{"compound": "bare monoclinic ZrO2(-111)", "system": "C atom (bonded to O and W; one of 5 alike) of intact adsorbed W(CO)6, coverage 0.75 per nm²", "method": "r²SCAN on r²SCAN+rVV10 geometries", "Bader charge of C (ground state) [e]": 0.73, "Bader charge of C (with the core hole, counting its charge) [e]": 0.14, "adsorbate's gain of Bader electrons with the core hole (which overstates the charge transfer)": 0.17, "range of the initial-state C 1s shifts over the like atoms (highest less lowest) [eV]": 0.48}
{"compound": "GaN(10-10), with one NH2 on each top Ga and one H on each top N", "system": "C atom (in C2H3O2, which has no bond to the surface; bonded to 3 H and C) of reacted acetic acid (split into C2H3O2 (with no bond to the surface) and H (on N)), coverage 1.01 per nm²", "method": "r²SCAN on r²SCAN+rVV10 geometries", "remark": "other products may be lower", "Bader charge of C (ground state) [e]": 0.03, "Bader charge of C (with the core hole, counting its charge) [e]": -1.10, "adsorbate's gain of Bader electrons with the core hole (which overstates the charge transfer)": 0.10}
{"compound": "4H-silicon carbide", "system": "germanium at the silicon position neighboring fluorine at the carbon position, 4H polytype, charge -1, on the C site with 4 Si at 1.88 to 1.90 Å and the Si site with 4 C at 1.88 to 1.89 Å", "method": "r²SCAN", "Bader charge of C (mean over 2 atoms 3.0 Å from the defect's centre) [e]": -2.79, "Bader charge of Si (one atom 3.3 Å from the defect's centre) [e]": 2.78, "Bader charge of Si (mean over 2 atoms 3.5 Å from the defect's centre) [e]": 2.78, "Bader charge of C (one atom 3.5 Å from the defect's centre, the lower in value of 2 sorts there) [e]": -2.82, "Bader charge of C (one atom 3.5 Å from the defect's centre, the higher in value of 2 sorts there) [e]": -2.71, "Bader charge of Si (one atom 3.6 Å from the defect's centre) [e]": 2.79}
{"compound": "clean Cu(111)", "system": "C atom (in a molecule with no bond to the surface; bonded to 3 H and C) of intact adsorbed Si(nPr)Cl3, coverage 1.14 per nm²", "method": "r²SCAN on r²SCAN+rVV10 geometries", "remark": "at best metastable, as a reacted form is lower", "Bader charge of C (ground state) [e]": 0.03, "Bader charge of C (with the core hole, counting its charge) [e]": -1.11, "adsorbate's gain of Bader electrons with the core hole (which overstates the charge transfer)": 0.30}
{"compound": "clean p(2×2)-reconstructed Si₀.₅Ge₀.₅(100) surface with asymmetric dimers", "system": "C atom (bonded to 3 H and C) of intact adsorbed EtSH, coverage 0.82 per nm²", "method": "r²SCAN on r²SCAN+rVV10 geometries", "remark": "one random arrangement of the alloy", "Bader charge of C (ground state) [e]": 0.01, "Bader charge of C (with the core hole, counting its charge) [e]": -1.07, "adsorbate's gain of Bader electrons with the core hole (which overstates the charge transfer)": 0.21}
{"compound": "pristine β-Ga₂O₃(010)", "system": "C atom (in C2H5; bonded to 3 H and C) of reacted ZnEt2 (split into C2H5Zn (on Ga and O) and C2H5 (on Ga)), coverage 0.73 per nm²", "method": "r²SCAN on r²SCAN+rVV10 geometries", "remark": "the surface is metastable, as it has a lower form; other products may be lower", "Bader charge of C (ground state) [e]": 0.02, "Bader charge of C (with the core hole, counting its charge) [e]": -1.09, "adsorbate's gain of Bader electrons with the core hole (which overstates the charge transfer)": 0.24}
{"compound": "hydroxyl-covered m-HfO₂(-111) with terminal OH at 2.3/nm², bridging OH at 2.3/nm² and H₂O at 2.3/nm²", "system": "C atom (in C2H6Al; bonded to 3 H and Al; C-Al 1.98 Å) of the adsorbed product of the step O-H* + AlMe3 → O-AlMe2* + CH4, coverage 0.76 per nm²", "method": "r²SCAN on r²SCAN+rVV10 geometries", "remark": "the product may have lower forms", "Bader charge of C (ground state) [e]": -0.60, "Bader charge of C (with the core hole, counting its charge) [e]": -1.30, "adsorbate's gain of Bader electrons with the core hole (which overstates the charge transfer)": 0.12}
{"compound": "clean W(110)", "system": "C atom (bonded to H, 2 C and Ru; C-C 1.44 to 1.47 Å, C-Ru 2.24 Å) of intact adsorbed (benzene)(1,3-cyclohexadiene)ruthenium, coverage 0.88 per nm²", "method": "r²SCAN on r²SCAN+rVV10 geometries", "remark": "partly dissociated, with a bond stretched by over 18%", "Bader charge of C (ground state) [e]": -0.20, "Bader charge of C (with the core hole, counting its charge) [e]": -1.21, "adsorbate's gain of Bader electrons with the core hole (which overstates the charge transfer)": 0.84}
{"compound": "clean rutile-TiO₂(110) slab", "system": "C atom (in C6H14N; bonded to 3 H and C; one of 4 alike) of the adsorbed product of the step SiH3(NiPr2) → SiH3* + NiPr2*, coverage 0.87 per nm²", "method": "r²SCAN on r²SCAN+rVV10 geometries", "remark": "the product may have lower forms", "Bader charge of C (ground state) [e]": 0.02, "Bader charge of C (with the core hole, counting its charge) [e]": -1.09, "adsorbate's gain of Bader electrons with the core hole (which overstates the charge transfer)": 0.21, "range of the initial-state C 1s shifts over the like atoms (highest less lowest) [eV]": 0.35}
{"compound": "cobalt disilicide", "space_group": "Fm-3m", "system": "brittle cleavage along a (111) sheet of C solutes occupying Si lattice sites, fluorite-type structure, 2.05 C per nm² or 1 per 4 primitive cells of the plane, neutral cell, cut between atomic planes 1.53 Å apart, with Si outermost on both sides, with C in the crystal before cleaving", "method": "r²SCAN", "remark": "r2SCAN probably overstates the clean faces' magnetism", "Bader charge of C [e]": -1.05, "shortest C-Co distance [Å]": 1.96, "expansion normal to the sheet [Å]": -0.14}
{"compound": "α-alumina", "system": "zinc at the aluminum position neighboring carbon at the oxygen position, charge +1, atom: C with 2 O at 1.56 to 1.57 Å, 1 Zn at 2.01 Å and 2 Al at 2.02 to 2.16 Å, part of the defect", "method": "r²SCAN", "Bader charge of C (ground state) [e]": -0.40}
{"compound": "pristine TiN(100)", "system": "C atom (in C2H6N; bonded to 3 H and N; one of 2 alike) of the adsorbed product of the step Sn(NMe2)4 → Sn(NMe2)3* + NMe2*, coverage 0.86 per nm²", "method": "r²SCAN on r²SCAN+rVV10 geometries", "remark": "the product may have lower forms; the hole is probably overscreened in this small cell", "Bader charge of C (with the core hole, counting its charge) [e]": -0.76, "adsorbate's gain of Bader electrons with the core hole (which overstates the charge transfer)": 0.54}
{"compound": "monoclinic HfO2(010) between Pt(111) electrodes", "system": "added C atom (bonded to 3 Pt at 1.98 to 2.06 Å and 2 Hf at 2.38 to 2.66 Å; 1.3 Å outside the electrode's outer plane) at C on O's site (1.3 Å outside the electrode's outer plane) in a stack", "method": "r²SCAN", "remark": "one small model of the interface; atoms move off their sites", "Bader charge of C (ground state) [e]": -0.72}
{"compound": "low-cristobalite SiO₂ (101) facet carrying trimethylsilyloxy groups at 2.4/nm² and OH at 2.4/nm²", "system": "C atom (in a molecule with no bond to the surface; bonded to 3 H and O; C-O 1.39 Å; one of 3 alike) of intact adsorbed Hf(OMe)4, coverage 0.61 per nm²", "method": "r²SCAN on r²SCAN+rVV10 geometries", "remark": "one of several forms of this termination", "Bader charge of C (ground state) [e]": 0.56, "Bader charge of C (with the core hole, counting its charge) [e]": -0.50, "adsorbate's gain of Bader electrons with the core hole (which overstates the charge transfer)": 0.05, "range of the initial-state C 1s shifts over the like atoms (highest less lowest) [eV]": 0.08}
{"compound": "(0001) face of beta-Si₃N₄ bearing 6.0 NH₂ and 6.0 NH species per square nanometre", "system": "C atom (in C4FeO4; bonded to O and Fe; one of 4 alike) of the adsorbed product of the step Fe(CO)5 → Fe(CO)4* + CO, coverage 0.67 per nm²", "method": "r²SCAN on r²SCAN+rVV10 geometries", "remark": "the product may have lower forms", "Bader charge of C (ground state) [e]": 0.88, "range of the initial-state C 1s shifts over the like atoms (highest less lowest) [eV]": 0.45}
{"compound": "Zr", "space_group": "P63/mmc", "system": "C migration by the interstitial mechanism, at the highest saddle for diffusion within the (001) plane, C next to 6 Zr", "method": "r²SCAN", "Bader charge of C [e]": -2.06, "Bader volume of C [Å³]": 14.9}
{"compound": "clean (010) face of orthorhombic NiSi (Pnma, shortest axis b)", "system": "C atom (bonded to 2 C and 2 Co) of intact adsorbed dicobalt hexacarbonyl tert-butylacetylene, coverage 0.44 per nm²", "method": "r²SCAN on r²SCAN+rVV10 geometries", "remark": "the thin slab distorts; the surface is metastable, as it has a lower form; partly dissociated, with a bond stretched by over 18%; a bond of the surface opens", "Bader charge of C (ground state) [e]": -0.21, "Bader charge of C (with the core hole, counting its charge) [e]": -1.12, "adsorbate's gain of Bader electrons with the core hole (which overstates the charge transfer)": 0.79}
{"compound": "bare (100)-oriented germanium surface with asymmetric dimers in a primitive (2×2) pattern", "system": "C atom (bonded to 3 C and Ru) of intact adsorbed Ru(EtCp)2, coverage 0.78 per nm²", "method": "r²SCAN on r²SCAN+rVV10 geometries", "remark": "partly dissociated, with a bond stretched by over 18%", "Bader charge of C (ground state) [e]": -0.02}
{"compound": "hydroxylated bixbyite In2O3(111), with 3.4 bridging OH per nm²", "system": "C atom (in C4H10Ga; bonded to 2 H, C and Ga; C-C 1.53 Å, C-Ga 1.97 Å) of the adsorbed product of the step O-H* + GaEt3 → O-GaEt2* + C2H6, coverage 0.56 per nm²", "method": "r²SCAN on r²SCAN+rVV10 geometries", "remark": "the product may have lower forms", "Bader charge of C (ground state) [e]": -0.40, "Bader charge of C (with the core hole, counting its charge) [e]": -1.17, "adsorbate's gain of Bader electrons with the core hole (which overstates the charge transfer)": 0.15}
{"compound": "clean Rh(111)", "system": "C atom (in C8H13Pt; bonded to 3 C and Pt) of the adsorbed product of the step Pt(MeCp)Me3 → Pt(MeCp)Me2* + Me*, coverage 1.01 per nm²", "method": "r²SCAN on r²SCAN+rVV10 geometries", "remark": "the product may have lower forms", "Bader charge of C (ground state) [e]": -0.10, "local spin moment of C (ground state) [μB]": 0.11}
{"compound": "clean Ta(110)", "system": "C atom (in CO; bonded to O, and to 3 Ta of the surface) of reacted CO2 (split into CO (on Ta) and O (on Ta)), coverage 0.81 per nm²", "method": "r²SCAN on r²SCAN+rVV10 geometries", "remark": "other products may be lower", "Bader charge of C (ground state) [e]": -0.41, "Bader charge of C (with the core hole, counting its charge) [e]": -0.79, "adsorbate's gain of Bader electrons with the core hole (which overstates the charge transfer)": 0.99}
{"compound": "pristine In₀.₅Ga₀.₅As(110)", "system": "C atom (bonded to O and 2 C, and to As of the surface) of intact adsorbed hexafluoroacetylacetone (enol), coverage 0.69 per nm²", "method": "r²SCAN on r²SCAN+rVV10 geometries", "remark": "the alloy is an ordered stand-in", "Bader charge of C (ground state) [e]": 0.47, "Bader charge of C (with the core hole, counting its charge) [e]": -0.50, "adsorbate's gain of Bader electrons with the core hole (which overstates the charge transfer)": 0.60}
{"compound": "excess carbon atom in a-W₃₆Si₁₄N₅₀", "system": "in one cell, at the most stable site, with nearby atoms Si 1.88, W 2.07, W 2.16, W 2.16, W 2.26 Å away", "method": "r²SCAN", "remark": "a most stable site has a host atom moved to another place, and a lower one may have been missed; a learned potential made the glass", "Bader charge of C [e]": -1.78, "rough partial volume of C [Å³]": 3.1, "largest displacement of a host atom (one of N) [Å]": 2.67}
{"compound": "hydroxylated bixbyite Y2O3(111), with 3.1 bridging OH per nm²", "system": "C atom (in C5H7O2; bonded to O and 2 C; one of 2 alike) of reacted acetylacetone (enol) (split into C5H7O2 (on Y) and H (on O)), coverage 0.52 per nm²", "method": "r²SCAN on r²SCAN+rVV10 geometries", "remark": "other products may be lower", "Bader charge of C (ground state) [e]": 0.78}